At the WC level, a (001) surface slab of MoCo$_2$B$_4$ (about 12 Å thick) shows a workfunction of 5.13 eV.
According to SCAN, the (110) facet of tetragonal Li$_4$SrN$_2$ (space group I4$_1$/amd) (6.7 Å film) has a workfunction of 3.09 eV.
At the GGA-PBEsol level, the (11$\bar{2}$0) facet of hexagonal TiNbAlC (space group P$\bar{6}$m2) (6.1 Å film) shows a workfunction of 3.47 eV.
At the DFT-LDA level, the (100) facet of monoclinic ordered Zr$_{0.5}$Ti$_{0.5}$GeSi (space group C2) (10.9 Å film) shows a workfunction of 4.28 eV.
At the PBE+D3 level, the (110) surface of MgAg2Al (space group Fm-3m) (4.6 Å film) shows a workfunction of 4.10 eV.
At the GGA-PBE level, the (100) facet of tetragonal WMoC (space group I$\bar{4}$m2) (8.6 Å film) shows a workfunction of 4.32 eV.
According to GGA-PBEsol, the (110) surface of V2CrFe (space group P4/mmm) (4.0 Å film) (remark: doubtful) has a workfunction of 4.65 eV.
According to DFT-LDA, the (001) surface of B20 MnSi (space group P213) (11.2 Å film) has a workfunction of 4.58 eV.
According to GGA-PBE, the (10-10) surface of RhPt (space group R-3m) (5.5 Å film) has a workfunction of 5.07 eV.
According to GGA-PBE, an ultrathin sheet of HfSTe (remark: doubtful) has a workfunction of 4.58 eV.
According to GGA-PBEsol, a (100) film of WGeSi (about 8 Å thick) has a workfunction of 4.91 eV.
According to WC, the (100) facet of orthorhombic PtNiGe$_2$ (space group Pmn2$_1$) (7.2 Å film) has a workfunction of 4.75 eV.
According to GGA-PBEsol, the (010) surface of HfTiSi2 (space group P21/m) (3.7 Å film) has a workfunction of 4.03 eV.
According to DFT-LDA, the (0001) facet of trigonal Au$_2$Cu (space group P$\bar{3}$m1) (6.7 Å film) has a workfunction of 5.27 eV.
At the GGA-PBE level, the (11$\bar{2}$0) facet of rhombohedral HfZrCN (space group R3m) (9.8 Å film) shows a workfunction of 3.19 eV.
According to GGA-PBE, Bi$_{\mathrm{Sn}}$ in a sheet of SnPtSe$_4$ (25% Bi) has a workfunction of 5.20 eV.